Relaxed structures from a DFT study of the etch step *YF + HCl(g) → *YF-Cl + H (on 1 O), where Cl is shared with Y and Y (HCl splitting its H-Cl bond) on fluorinated bixbyite Y2O3(111), with 3.1 bridging F per nm²

They can include metastable forms, forms that only their symmetry keeps from distorting, and reference structures, such as a clean host or a free molecule. Many lattices were held, and may come from another functional. Learned potentials proposed many of the starting structures, and made any amorphous part.

A slab (1 Cl, 12 F, 1 H, 66 O and 48 Y atoms), relaxed in r2SCAN+rVV10 with the first 43 atoms held:
128
Lattice="14.9658 0 0 -7.4829 12.9608 0 0 0 25" pbc="T T F"
F 4.047 0.017 6.001
F 12.923 3.493 6
F 5.474 9.456 6.006
F 0.049 6.609 6.212
F -1.782 9.61 6.212
F 1.732 9.696 6.212
O 3.622 6.319 6.573
O -3.82 6.661 6.574
O 0.197 12.935 6.573
O 10.936 0.109 6.799
O 9.258 3.16 6.781
O 2.113 3.43 6.799
O 5.593 3.358 6.781
O 7.597 6.435 6.781
O 9.4 9.412 6.8
Y -1.973 5.538 7.064
Y 3.67 8.479 7.064
Y -1.698 11.896 7.064
Y 3.773 2.04 7.223
Y 7.346 2.067 7.154
Y 11.31 2.242 7.223
Y 9.499 5.325 7.154
Y 5.602 5.561 7.154
Y 7.366 8.671 7.223
Y 0 8.637 7.348
Y 1.765 5.469 7.401
Y -3.626 8.694 7.401
Y 1.86 11.75 7.402
Y 0.272 2.369 7.498
Y -5.563 11.536 7.499
Y 5.291 12.004 7.497
O 1.866 0.789 7.745
O 13.347 1.215 7.743
O 7.237 10.947 7.746
O 5.519 0.789 8.097
O 11.52 4.381 8.097
O -0.263 4.499 8.07
O 5.409 7.783 8.095
O 3.713 10.479 8.072
O -3.451 10.934 8.072
O -1.658 7.551 8.281
O 1.77 7.746 8.28
O -0.112 10.617 8.281
O 7.578 2.327 9.297
O 5.698 5.235 9.303
O 9.157 5.411 9.299
O 11.042 1.944 9.455
O 3.649 2.419 9.465
O 7.755 8.584 9.465
O 2.031 5.149 9.621
O -4.052 8.622 9.625
O 2.012 12.15 9.612
O 0.251 2.145 9.725
O -5.748 11.66 9.73
O 5.499 12.103 9.721
Y 2.117 0.929 10.104
Y 13.099 1.364 10.098
Y 7.229 10.659 10.089
Y 5.635 1.328 10.194
Y 10.986 4.199 10.179
Y 5.814 7.41 10.192
Y 0.001 4.327 10.311
Y -3.729 10.784 10.324
Y 3.732 10.802 10.303
Y 9.147 1.23 10.447
Y 7.479 4.319 10.355
Y 3.97 4.419 10.457
Y 1.866 7.272 10.514
Y 9.319 7.307 10.467
Y -2.132 7.711 10.512
Y 0.252 10.951 10.5
O -0.26 6.5 10.891
O 1.987 9.493 10.881
O -1.717 9.927 10.863
O 12.939 3.481 10.998
O 5.475 9.466 10.996
O -3.46 12.958 11.003
O 7.227 0.07 11.155
O 11.286 6.193 11.153
O 3.923 6.682 11.176
O 5.79 3.219 11.379
O 9.276 3.402 11.371
O 7.38 6.343 11.388
O 13.198 0.88 12.331
O 1.645 1.092 12.336
O 7.604 10.984 12.328
O 9.58 0.868 12.532
O 0.273 4.169 12.547
O 3.445 4.243 12.542
O 3.747 11.122 12.536
O 9.472 7.871 12.577
O -4.004 10.604 12.602
O -1.952 7.833 12.821
O 0.279 10.688 12.826
O 1.608 7.424 12.856
Y -0.297 6.298 13.12
Y 2.181 9.593 13.115
Y -1.837 10.085 13.144
Y -1.747 3.153 13.205
Y 5.592 9.857 13.204
Y -3.862 12.895 13.218
Y -0.004 0.013 13.269
Y 3.642 6.381 13.418
Y 11.177 6.512 13.355
Y 0.146 12.948 13.403
Y 9.371 3.059 13.523
Y 5.457 3.304 13.533
Y 7.608 6.571 13.541
Y 9.097 9.755 13.514
Y 11.309 0.157 13.566
Y 1.967 3.098 13.569
O -1.895 12.238 13.733
O -2.112 5.189 13.805
O 4.017 8.528 13.811
O 7.374 2.206 13.889
O 9.359 5.261 13.872
O 5.698 5.478 13.895
O 3.801 1.961 14.072
O 11.37 2.315 14.068
O 7.254 8.681 14.053
F -0.051 2.029 14.414
F 5.75 11.895 14.406
F -5.718 11.978 14.415
F 2.058 5.14 14.642
F 2.023 12.161 14.628
F -4.263 8.409 14.969
H -3.303 8.749 15.396
Cl -1.84 9.252 15.809

A slab (1 Cl, 12 F, 1 H, 66 O and 48 Y atoms), relaxed in r2SCAN+rVV10 with the first 43 atoms held:
128
Lattice="14.9658 0 0 -7.4829 12.9608 0 0 0 25" pbc="T T F"
F 4.047 0.017 6.001
F 12.923 3.493 6
F 5.474 9.456 6.006
F 0.049 6.609 6.212
F -1.782 9.61 6.212
F 1.732 9.696 6.212
O 3.622 6.319 6.573
O -3.82 6.661 6.574
O 0.197 12.935 6.573
O 10.936 0.109 6.799
O 9.258 3.16 6.781
O 2.113 3.43 6.799
O 5.593 3.358 6.781
O 7.597 6.435 6.781
O 9.4 9.412 6.8
Y -1.973 5.538 7.064
Y 3.67 8.479 7.064
Y -1.698 11.896 7.064
Y 3.773 2.04 7.223
Y 7.346 2.067 7.154
Y 11.31 2.242 7.223
Y 9.499 5.325 7.154
Y 5.602 5.561 7.154
Y 7.366 8.671 7.223
Y 0 8.637 7.348
Y 1.765 5.469 7.401
Y -3.626 8.694 7.401
Y 1.86 11.75 7.402
Y 0.272 2.369 7.498
Y -5.563 11.536 7.499
Y 5.291 12.004 7.497
O 1.866 0.789 7.745
O 13.347 1.215 7.743
O 7.237 10.947 7.746
O 5.519 0.789 8.097
O 11.52 4.381 8.097
O -0.263 4.499 8.07
O 5.409 7.783 8.095
O 3.713 10.479 8.072
O -3.451 10.934 8.072
O -1.658 7.551 8.281
O 1.77 7.746 8.28
O -0.112 10.617 8.281
O 7.591 2.302 9.319
O 5.707 5.225 9.304
O 9.162 5.389 9.311
O 11.026 1.937 9.48
O 3.657 2.428 9.465
O 7.765 8.576 9.465
O 2.043 5.161 9.607
O -4.049 8.61 9.619
O 1.988 12.154 9.624
O 0.257 2.145 9.719
O -5.751 11.674 9.72
O 5.51 12.101 9.71
Y 2.117 0.935 10.103
Y 13.1 1.355 10.105
Y 7.236 10.657 10.098
Y 5.643 1.326 10.198
Y 10.978 4.184 10.198
Y 5.83 7.411 10.191
Y 0.007 4.333 10.281
Y -3.745 10.793 10.297
Y 3.74 10.814 10.3
Y 7.492 4.307 10.37
Y 3.962 4.436 10.435
Y 9.141 1.209 10.517
Y 1.872 7.305 10.508
Y 9.331 7.295 10.474
Y -2.118 7.685 10.507
Y 0.223 10.932 10.507
O -0.231 6.5 10.873
O 1.983 9.528 10.877
O -1.764 9.908 10.879
O 4.033 0.017 11.004
O -2.013 3.49 10.961
O 5.488 9.459 10.99
O 7.206 0.045 11.227
O 11.303 6.194 11.18
O 3.926 6.697 11.165
O 5.784 3.223 11.395
O 9.265 3.375 11.442
O 7.383 6.324 11.395
O 13.218 0.867 12.328
O 1.65 1.098 12.337
O 7.617 10.978 12.336
O 0.295 4.151 12.491
O 3.41 4.279 12.539
O -4.054 10.674 12.512
O 3.824 11.177 12.492
O 9.511 0.804 12.633
O 9.458 7.836 12.576
O 1.625 7.469 12.84
O -1.85 7.81 12.827
O 0.17 10.601 12.818
Y -0.225 6.266 13.114
Y 2.208 9.667 13.128
Y -1.996 10.004 13.127
Y -1.71 3.165 13.155
Y 5.637 9.876 13.196
Y -3.857 12.908 13.214
Y 7.48 12.956 13.269
Y 3.614 6.461 13.397
Y -3.74 6.58 13.406
Y 5.293 3.43 13.483
Y 7.635 6.577 13.545
Y 0.163 12.738 13.473
Y 9.45 3.048 13.629
Y 1.918 3.088 13.556
Y 9.182 9.722 13.558
Y 11.272 0.139 13.656
O -2.066 5.203 13.807
O 4.027 8.572 13.8
O -1.927 12.146 13.849
O 7.195 2.25 13.94
O 11.432 2.348 13.924
O 9.396 5.263 13.928
O 5.661 5.543 13.9
O 3.767 1.99 14.082
O 7.293 8.682 14.069
F -0.039 2.043 14.409
F 2.077 11.569 14.441
F 5.758 11.903 14.432
F -5.681 11.987 14.414
F -3.877 8.744 14.536
F 1.904 5.207 14.564
H 7.326 2.069 14.889
Cl 9.167 1.173 15.791
